DFT results

formula; space group; case; method; remark; result
FeGa₄In; #140; -; PET-OMat-S (machine-learned potential); -; "elastic constant C44 25.22 GPa; highest zone-centre vibration of the computed cell 267.7 cm⁻¹; Poisson's ratio (Hill average) 0.303; longitudinal speed of sound in a polycrystal 4.183 km/s; transverse speed of sound in a polycrystal 2.225 km/s; elastic Debye temperature 283.9 K"
Al2AsSb; P3m1; (11-20) surface, 8.3 Å film; DFT-PBEsol; -; electron affinity 3.9 eV
Sb₃SnTe₆; -; iodine dopant on a tellurium site (site 3 of 6) in a sheet, 1 in 12; BEEF-vdW; doubtful; work function 5.1 eV
L12 TiAl3; Pm-3m; (111) surface, 4.6 Å film; BLYP; doubtful: the average over energy may be far from the value at the Fermi level itself, and can even change the other way; density of states within about 0.2 eV of the Fermi level 0.960 states/eV per atom